{"formula": "TiP-type HfAs", "sg": "P6₃/mmc", "xc": "DFT (r2SCAN)", "shear modulus [GPa]": 72, "Young's modulus [GPa]": 184}
{"formula": "Bi2NiMnO6", "sg": "C2/c", "xc": "r2SCAN+U", "shear modulus [GPa]": 71, "Young's modulus [GPa]": 182}
{"formula": "cubic TaSb", "sg": "P2₁3", "xc": "DFT (r2SCAN)", "shear modulus [GPa]": 66, "Young's modulus [GPa]": 172}
{"formula": "monoclinic BiLuSrBaO₆", "sg": "Pc", "xc": "r2SCAN+rVV10", "shear modulus [GPa]": 71, "Young's modulus [GPa]": 182}
{"formula": "monoclinic W₂La₅O₁₂", "sg": "C2/m", "xc": "DFT (r2SCAN)", "shear modulus [GPa]": 60, "Young's modulus [GPa]": 159}
{"formula": "rhombohedral Al₂Ba₂Li₁₅", "sg": "R-3m", "xc": "r2SCAN+rVV10", "shear modulus [GPa]": 10, "Young's modulus [GPa]": 25}
{"formula": "orthorhombic Ta₆BaK₄Si₄O₂₆", "sg": "Amm2", "xc": "DFT (r2SCAN)", "shear modulus [GPa]": 84, "Young's modulus [GPa]": 205}
{"formula": "hexagonal AlScCO", "sg": "P6₃mc", "xc": "DFT (r2SCAN)", "shear modulus [GPa]": 128, "Young's modulus [GPa]": 312}